First-principles data

HfCl4 adsorbed on a full inhibitor layer of bis(dimethylamino)dimethylsilane (bound by SiMe2(NMe2)2 + H* → SiC4H12N* + C2H7N; 1.7 per nm²) on amorphous HfO2 surface bearing 6.7 OH groups per nm² (10 Pa gas pressure, 1.19 nm² cell) was studied in transition-state theory on optB88-vdW//r²SCAN+rVV10 (remark: not checked against measurements; one patch of a glass that a learned potential made; with estimated vibrations), where its log10 of the equilibrium fractional coverage by the intact molecule at 250 °C, ignoring reactions equals 0.0. C6H6 adlayer on the Mo(110) surface (1.75 nm² of surface per periodic cell) was studied in rev-vdW-DF2, where its electron work function at a surface coverage of 0.6 nm⁻² equals 4.39 eV, its mean atoms-in-molecules (Bader) net charge per adsorbate at 0.6 per square nanometre equals -0.87 e, its electron work function at a surface coverage of 1.1 nm⁻² equals 4.02 eV, its mean atoms-in-molecules (Bader) net charge per adsorbate at 1.1 per square nanometre equals -0.92 e, its electron work function at a surface coverage of 1.7 nm⁻² equals 3.73 eV and its mean atoms-in-molecules (Bader) net charge per adsorbate at 1.7 per square nanometre equals -0.98 e. Within rev-vdW-DF2, TaCp adsorbed on N-terminated ε-TaN(10-11) (remark: this method missed its lab check) is found to have a reaction energy of formation from solid tantalum, gaseous CH4 and gaseous H2 of 3.93 eV. acetic acid adsorbed on Si0.5Ge0.5(100), with OH on each dimer's Si and H on its Ge, on alternate sides of the row (associative (non-dissociative) adsorption at 0.82 nm⁻²) was studied in RPBE-D3//r²SCAN+rVV10 (remark: not checked against measurements; one random arrangement of the alloy; at best metastable, as a reacted form is lower in r2SCAN+rVV10), where its adsorption energy, negative when adsorption is favourable equals -0.77 eV. Within DFT-PBEsol, SrSnO3 perovskite ((001) thin film at a biaxial misfit strain of +1%, Pnma symmetry, a ≤ b in pseudocubic notation, single-domain state at 0 K, mechanically clamped) (remark: not checked against measurements) is found to have an isotropic average of the static dielectric tensor of 17.7, an out-of-plane static dielectric constant of 17.5, a static dielectric tensor component ε_aa of 17.7, a static ε_r along b of 17.7 and a static k value in the c direction of 17.5. The Cl_Te defect in 2H-MoTe2 (under the most favourable growth conditions for the dopant, Δμ_Cl = -1.7 eV and Δμ_Te = -0.35 eV relative to the elemental phases) was studied in r²SCAN+rVV10 with HSE06 band edges (remark: the defect may not keep this charge in a larger cell; not checked against measurements), where its defect formation energy at the valence band maximum (q = -1) equals 2.76 eV. Within transition-state theory with Eckart tunneling on CCSD(T)//ωB97X-D3(BJ), the gas-phase addition reaction of VOCl3 with NH3 giving V(NH2)(OH)Cl3 (remark: not checked against measurements; may be far slower at low pressure; its basis overbinds saddles with such heavy atoms, so the barrier is probably too low) is found to have a decadic logarithm of the reaction rate constant in cm³ per molecule per second at 100 °C in the high-pressure limit of -38.7, a decadic logarithm of the reaction rate constant in cm³ per molecule per second at 200 °C in the high-pressure limit of -33.5, a decadic logarithm of the reaction rate constant in cm³ per molecule per second at 300 °C in the high-pressure limit of -30.0 and a decadic logarithm of the reaction rate constant in cm³ per molecule per second at 400 °C in the high-pressure limit of -27.5. the reaction CH2NH* → CH2N* + H* on Mo/Si-terminated tetragonal MoSi2(110) was studied in harmonic transition-state theory on optB88-vdW//rev-vdW-DF2 (remark: the same calculation in rev-vdW-DF2 missed its lab check on barriers), where its log10 of the rate constant of the forward reaction in s⁻¹ at 200 °C equals -0.2, its log10 of the rate constant of the forward reaction in s⁻¹ at 300 °C equals 2.3, its log10 of the rate constant of the forward reaction in s⁻¹ at 400 °C equals 4.0, its log10 of the reverse rate coefficient in s⁻¹ per surface site at 300 °C, for unit coverages of the reacting species equals -0.4 and its log10 of the reactive sticking coefficient at 300 °C equals 0.0.